{"compound": "Cs2NaMo3O9F3", "space_group": "R3", "system": "(0001) facet", "method": "r²SCAN+rVV10", "surface energy per unit area [J m-2]": 0.47}
{"compound": "Ni2VSi", "space_group": "P63/mmc", "method": "r²SCAN", "shear modulus G [GPa]": 92, "elastic modulus (E) [GPa]": 238}
{"compound": "Mo6FeCo2B6", "space_group": "Immm", "method": "r²SCAN", "formation energy [eV atom⁻¹]": -0.44}
{"compound": "MgZrCu4", "space_group": "F-43m", "system": "(111) facet", "method": "r²SCAN", "surface energy per unit area [J m-2]": 1.68}
{"compound": "MgV6O15", "space_group": "Cm", "method": "r²SCAN", "formation energy [eV atom⁻¹]": -2.56}
{"compound": "Rh3Si2", "space_group": "P-3m1", "method": "the learned potential PET-MAD, at its own relaxed structure and not DFT's", "volume V after geometry optimisation with a machine-learned force field [Å3/atom]": 13.78, "MLIP formation energy (MLIP-relaxed structures) [eV atom⁻¹]": -0.851, "ML-potential decomposition energy (negative if stable, all structures relaxed with the same potential) [meV/atom]": -51}
{"compound": "Fe2NiPdAl4", "space_group": "P4/mmm", "system": "double counting: fixed, bands: pbesol, kelvin: 600", "method": "PBEsol+DMFT at 600 K with a fixed double counting, paramagnetic", "PM-state E_gap (DMFT) [eV]": 0.0, "effective mass enhancement from dynamical mean-field theory": 2.23, "γ_DMFT per f.u. [mJ/(mol K²)]": 30.2, "largest long-lived local moment along one axis in paramagnetic DMFT [Bohr magnetons]": 0.99, "maximum DMFT instantaneous local moment √⟨m_z²⟩ [Bohr magnetons]": 1.89}
{"compound": "ScNiPt", "space_group": "Pnma", "method": "r²SCAN", "density [g cm⁻³]": 10.28, "crystal binding energy relative to isolated atoms [eV atom⁻¹]": 5.56, "DOS at the Fermi level [per eV per atom]": 0.709}
{"compound": "Lu12Mo4Fe18CoAl", "space_group": "P-3m1", "system": "double counting: fixed, bands: r2scan, kelvin: 600", "method": "r²SCAN+DMFT at 600 K with a fixed double counting, paramagnetic", "PM-state E_gap (DMFT) [eV]": 0.0, "largest long-lived local moment along one axis in paramagnetic DMFT [Bohr magnetons]": 1.07, "maximum DMFT instantaneous local moment √⟨m_z²⟩ [Bohr magnetons]": 2.07}
{"compound": "SrNi2O4", "space_group": "P21/m", "method": "r²SCAN+U", "shear modulus G [GPa]": 55, "elastic modulus (E) [GPa]": 144}
{"compound": "Na3Mn3Si2O10", "space_group": "Pm", "method": "r²SCAN+U", "formation energy [eV atom⁻¹]": -2.29}
{"compound": "Mn3Ni14Be8Si3", "space_group": "P4/nmm", "method": "r²SCAN", "density [g cm⁻³]": 6.86, "energy relative to competing phases [meV/atom]": 38, "crystal binding energy relative to isolated atoms [eV atom⁻¹]": 4.70, "DOS at the Fermi level [per eV per atom]": 0.48}
{"compound": "Ga2MoO6", "space_group": "P6_3/mcm", "method": "r²SCAN", "density [g cm⁻³]": 6.07, "energy relative to competing phases [meV/atom]": 229, "crystal binding energy relative to isolated atoms [eV atom⁻¹]": 5.00}
{"compound": "In2MoO6", "space_group": "P63/mcm", "method": "r²SCAN", "net magnetization [μ_B/atom]": 0.00}
{"compound": "Ti2Co3CuGa2", "space_group": "Pn-3m", "method": "r²SCAN", "bulk modulus B_0 [GPa]": 162}
{"compound": "K5SiN3", "space_group": "P2_1/m", "method": "r²SCAN", "maximum local moment m_max [Bohr magnetons]": 0.16, "spontaneous magnetization [T]": 0.00, "abs((N_↑ − N_↓)/(N_↑ + N_↓)) at E_F [%]": 0.00, "energy of the lowest non-ferromagnetic order relative to the ferromagnetic state [meV per magnetic atom]": -11}
{"compound": "ZnGaAsPo", "space_group": "R3m", "method": "HSE06 with spin-orbit coupling", "energy gap E_g from HSE06 with spin-orbit interaction [eV]": 0.00}
{"compound": "Na2Se2O7", "space_group": "C2/c", "method": "derived from DFT (r²SCAN)", "r²SCAN bandgap before the G₀W₀ correction [eV]": 3.96}
{"compound": "PbNi2SnO6", "space_group": "R3", "method": "r²SCANh", "energy gap at the r²SCANh level [eV]": 1.29, "ΔE_g (smallest vertical gap minus band gap, r²SCANh) [eV]": 0.10}
{"compound": "MnTi2N2", "space_group": "P4/nmm", "system": "double counting: fixed, bands: r2scan, kelvin: 600", "method": "r²SCAN+DMFT at 600 K with a fixed double counting, paramagnetic", "PM-state E_gap (DMFT) [eV]": 0.0, "largest long-lived local moment along one axis in paramagnetic DMFT [Bohr magnetons]": 0.91, "maximum DMFT instantaneous local moment √⟨m_z²⟩ [Bohr magnetons]": 2.21}
{"compound": "GeTeS", "space_group": "P2_1/c", "method": "r²SCAN+rVV10", "formation energy [eV atom⁻¹]": -0.18}
{"compound": "GeTeSe", "space_group": "P21/m", "method": "vdW-DF-cx", "average volume per atom [Å3/atom]": 26.0}
{"compound": "HfVO3", "space_group": "R-3", "method": "r²SCAN+U", "shear modulus G [GPa]": 72, "elastic modulus (E) [GPa]": 190}
{"compound": "Cu4Si3", "space_group": "I4/mmm", "method": "r²SCAN", "calculated VBM–CBM gap [eV]": 0.00}